HSE06-D3(BJ)//r²SCAN+rVV10 with a ωB97M-V cluster correction run on Si(100)-(2×1) surface with one NH2 and one H per dimer (all NH2 on the same side of the dimer row), etch step (*Si)2(*SiH)Si(NH2) + HF(g) + H2O(g) → (*Si)(*SiH)SiF(NH2) + *SiH + H2O(g) (HF breaking the Si-Si back bond, with H2O as the proton's relay), simulation box with 1.18 nm² in-plane area (remark: not checked against measurements; a better way to the gas may need less) finished: desorption energy of the gas-phase product = 0.33 eV